Simulation summary

| Compound | Symmetry | System | Functional | Lowest optical phonon frequency at Γ (imaginary shown as negative) [cm-1] |
|---|---|---|---|---|
| 2H-stannic sulfide | - | (0001) biaxial strain, ε = +2% | PBE+D3(BJ) | 192.5 |
| NbNiSi | F-43m, cubic | - | DFT (PBEsol) | 260.9 |
| columbium carbide (NbC) | P6_3/mmc, hexagonal | - | CHGNet 0.3.0 (machine-learned potential) | 120.6 |
| 4H-metallic silver | - | +1.5% strain applied along the [1-100] axis | EAM (force field) | 49.05 |
| SiGe | P-6m2, hexagonal | +1.6% strain applied along the [11-20] axis | DFT (PBE) | 51.96 |
| AlIn2GaO6 | P-6m2, hexagonal | - | DFT (PBE) | 85.64 |
| indium(II) telluride (InTe) | - | atomically thin sheet, biaxial in-plane strain ε = +2% | DFT (PBE) | 31.00 |
| In3GaSbP3 | R3m, rhombohedral | (0001) biaxial strain, ε = -1% | DFT (PBE) | 53.93 |
| elemental bismuth (Bi) | P4/nmm, tetragonal | under 4.5 GPa pressure | DFT (PBE) | 46.19 |
| MnCoNi2 | F-43m | - | PET-OMat-S (machine-learned potential) | 184.3 |
| yttrium dialuminide (YAl2) | Fd-3m, cubic | under 0.5 GPa pressure | r2SCAN meta-GGA | 166.6 |
| Cu2BaGeO4 | P-3m1 | - | MACE-MPA-0 (machine-learned potential) | -197.1 |